CrRhPt<sub>2</sub> [No. 139] by DFT (r2SCAN) => average Bader charge of Cr 1.12 e, average Bader charge of Rh -0.08 e, average Bader charge of Pt -0.52 e